Calculated properties

## Hf₂N₂S (P6₃/mmc, hexagonal), (0001) in-plane biaxial strain of -4.5%
HSE06@PBE results
calculated band gap: 1.96 eV

## PdAuSn8 (C222)
DFT (PBE) results
volume: 26.0 Å³ per atom

## titanium arsenide (TiAs) (P6₃/mmc, hexagonal), +2% (0001) biaxial strain, out-of-plane dimension fixed
DFT (PBE) results
mean distance to the nearest neighbour: 2.602 Å
shortest distance from As to its first shell of neighbours: 2.575 Å
longest distance from As to its first shell of neighbours: 2.684 Å

## Ac2ZnSn (Fm-3m), -1% biaxial strain in the (001) plane
MACE-MPA-0 (machine-learned potential) results
energy relative to the unstrained cell: 0.728 meV/atom
mean in-plane stress, positive in tension: -0.349 GPa

## AlGaAsSb (Pmm2, orthorhombic), -3% (001) biaxial strain, out-of-plane dimension fixed
DFT (PBE) results
mean distance to the nearest neighbour: 2.506 Å
shortest distance from Al to its first shell of neighbours: 2.469 Å
longest distance from Al to its first shell of neighbours: 2.612 Å

## GaInAsP (Pmm2, orthorhombic)
MS2 results
remark: doubtful: it includes the strain energy of another functional's geometry
formation energy: -0.28 eV per atom

## AuAlSe₂ (gold aluminum selenide), 2D slab, strained +3% along both in-plane axes
PBE0@PBE results
remark: doubtful
ionization energy: 6.26 eV

## GeSiN₂O (P2₁, monoclinic), (100) in-plane biaxial strain of +1.5%
SevenNet-0 (machine-learned potential) results
energy relative to the unstrained cell: 3.852 meV/atom
mean in-plane stress, positive in tension: 3.088 GPa